Computed values

clean monoclinic ZrO2(-111) surface, reaction Zr* + CF3COOH(g) → Zr(CF3COO)* + H* (on O) at a top Zr atom (originally bonded to 6 O), cell area 1.33 nm² | ωB97M-V//r2SCAN+rVV10 (remark: not checked against measurements) | reaction energy ΔE for taking up the ligand: -3.01 eV
the reaction H2* → 2 H* on Si-terminated Mo3Si(110) | rev-vdW-DF2 | d(H–H) at the saddle point for the bond being cleaved: 1.39 Å | ν_imag of the transition state (magnitude, slab frozen): 486 cm^-1 | net Bader charge of the adsorbate at the transition state: -0.54 e | E_ZPE(TS) − E_ZPE(IS): -0.10 eV
one iridium atom on an unsupported 1H-WSe2 monolayer with two neighbouring columns of selenium removed | HSE06+rVV10 on r2SCAN+rVV10 geometries (remark: the same calculation in r2SCAN+rVV10 missed its lab check) | adsorption energy at the most stable site, relative to the isolated atom (positive = bound): 6.52 eV | lowest-energy-site energy with respect to an adatom on the pristine monolayer: -4.01 eV
organosilicate glass (SiCOH) with 25% of its bridges as Si-CH2-Si (Si32C16O48H32 model), one HF molecule | transition-state theory on r2SCAN+rVV10 (remark: not checked against measurements; the glass is a bond-switching model; may hold only below about 10^2 Pa; uncertain by an order of magnitude or more; a real film may be far more permeable) | log10 of the permeability coefficient in mol/(m·s·Pa) at infinite dilution and 25 °C, median over 5 simulation cells: -12.4
amorphous indium gallium zinc oxide with an atomic ratio of In:Ga:Zn = 2:2:1, O atom (bonded to 2 In and 1 Ga; 3.13 Å from the defect) at interstitial H (charge -1; as a hydroxyl; nearest metals Zn at 2.4 Å, Zn at 2.5 Å, In at 2.8 Å, In at 2.9 Å and In at 2.9 Å) | r²SCAN (remark: such values missed their lab check; a learned potential made the glass; metals trap two of the electrons, and in HSE06 such forms are almost never as stable as charge +1; includes a lasting rearrangement of the glass) | ¹⁷O quadrupole coupling C_Q (eQV_zz/h): 3.97 MHz | EFG asymmetry parameter η: 0.51
the gas-phase reaction Ta(NtBu)H(NEtMe)2 → Ta(NtBu)(NEtMe) + HNEtMe | PBE0-D3(BJ) | size of the imaginary frequency along the reaction coordinate at the transition state: 1050 cm^-1 | d_TS(Ta-H), breaking bond: 1.952 Å | d_TS(Ta-N), breaking bond: 2.085 Å | internuclear distance of the partially formed N-H bond in the activated complex: 1.258 Å
P63mc phase of ZnO incorporating 1.2×10²¹ In atoms per cm³ in place of 2.78% of its Zn atoms, periodic dopants in the neutral charge state, lattice vectors of the r2SCAN-relaxed undoped host, spin-orbit effects omitted | TASK on r2SCAN geometries (remark: not checked against measurements) | electron–dopant scattering potential (rms matrix element × cell volume) for states 0.60 Å⁻¹ apart and 1.05 eV from the band edge: 130 eV Å³
dissociative electron ionisation of an isolated NiHF molecule giving neutral NiH, F⁺ and 2 outgoing electrons | B2GP-PLYP-D3(BJ)//ωB97X-D3(BJ) (remark: not checked against measurements; spin-contaminated) | E_th (thermochemical, 0 K): 22.11 eV
amorphous indium gallium zinc oxide with an atomic ratio of In:Ga:Zn = 1:3:2, O atom (bonded to 2 Ga and 2 Zn at 1.85 to 2.42 Å), undefected host, quenched structure no. 3 | r2SCAN with semicore states (remark: such values missed their lab check; a learned potential made the glass) | ¹⁷O quadrupole coupling C_Q (eQV_zz/h): 4.56 MHz
clean Ru(0001) surface, reaction Hf(NO3)4 → HfN4O12* (with its ring open) at a full inhibitor layer of bis(dimethylamino)dimethylsilane (bound by SiMe2(NMe2)2 → SiC6H17N2* + ½ H2; 1.9 per nm²), supercell area of 1.57 nm² | r2SCAN+rVV10 (remark: the inhibitors move aside, over an unknown barrier) | Bader net atomic charge of the reacting O at the saddle point: -0.94 e | Bader net atomic charge of the reacting N at the saddle point: 0.33 e
cubic cobalt disilicide in Fm-3m, free-standing (100) slab, 1.24 nm thick,, conduction along [001] at 300 K, ordered array of 7.1 fluorine adatoms per nm² on the upper face of 9 atomic layers ending in silicon on both sides | RPBE on rescaled r2SCAN geometries (remark: not checked against measurements) | ballistic Landauer conductance per width: 12.3 G₀/nm | specific ballistic conductance G_b/A: 0.758 ×10¹⁵ S/m² | conductance per unit cross section relative to bulk in the ballistic limit: 0.962 | conductivity normalised by its bulk value at the same constant τ: 0.729 | ballistic conductance relative to the clean film along the same crystal direction: 0.827
InGaZnO4 quenched into the amorphous state at 270 K ps⁻¹, Ga atom (bonded to 5 O; 3.61 Å from the defect) at interstitial H (charge -1; as a hydroxyl; nearest metals Ga at 2.2 Å, In at 2.6 Å, In at 2.6 Å, Zn at 2.9 Å and In at 3.4 Å) | HSE06 on r2SCAN geometries (remark: such values missed their lab check; a learned potential made the glass; it may ionize in a larger cell; metals trap two of the electrons, and in HSE06 such forms are almost never as stable as charge +1) | ⁷¹Ga quadrupolar coupling constant C_Q: 12.3 MHz
the gas-phase dissociative electron attachment e⁻ + SiOI2 → SiOI + I⁻ | r2SCAN-D4//ωB97X-D3(BJ) (remark: not checked against measurements) | E_th (thermochemical, 0 K): -0.35 eV
an O vacancy in amorphous In-Ga-Zn oxide (In:Ga:Zn = 1:3:6), 154-atom sample no. 4, Fermi level at the conduction band minimum, against ½O2 | r²SCAN (remark: a learned potential made the glass; not checked against measurements; corrected for the glass's own relaxation) | E_form,min + E_mig (long-range), charge +2: 3.53 eV
gaseous CN, name: cyano radical | ωB97X-D3(BJ) | q_Hirshfeld(C): 0.15 e | q_Hirshfeld(N): -0.15 e | Hirshfeld spin population ρ_spin(C): 0.83 | Hirshfeld spin population ρ_spin(N): 0.17
wurtzite GaN with Mg on 8.33% of the cation sites and Si on 8.33% of the cation sites, (0001) film at 0% biaxial strain, one quasi-random Ga40Mg4Si4N48 cell | r2SCAN+rVV10 | mean basal-plane Born effective charge of N (⊥ c): -2.61 e | average Born effective charge of N along the c axis: -2.74 e